With HSE06, we obtain for Al_Si-Be_Si in 4H-SiC (4H polytype, charge 0, spin 1/2, on the hexagonal site of Si and the quasi-cubic site of Si, about Cs symmetry, nucleus: C with 3 Si at 1.86 to 1.87 Å and 1 Be at 2.10 Å, with the most spin, mean of 2 alike) (remark: the ground state is unsure; may be spin-contaminated) an A_iso(¹³C) of 48.2 MHz, a dipolar ¹³C hyperfine coupling constant T (A∥ = a_iso + 2T) of 37.2 MHz, a net spin within the atom's Voronoi cell of 0.403 electrons, a net s-electron spin within the atom's projector augmented-wave sphere of 0.014 electrons and a spin-up minus spin-down p occupation in the atom's PAW sphere of 0.217 electrons.